Calculations on [TeO(H<sub>3</sub>SiO<sub>4</sub>)<sub>2</sub>(OH)<sub>3</sub>]- (solvent: water) (octahedral, singlet, ligand bound by 2 O, protonated at O ×6; ligand, in any protonation state: silicate) with B3LYP-D4/C-PCM with no outer waters yield a shortest bond length from Te to the ligand's O of 1.984 Å, a longest bond length from Te to the ligand's O of 1.999 Å, a bond length from Te to oxo of 1.878 Å, a shortest bond length from Te to hydroxide of 1.979 Å and a longest bond length from Te to hydroxide of 1.991 Å.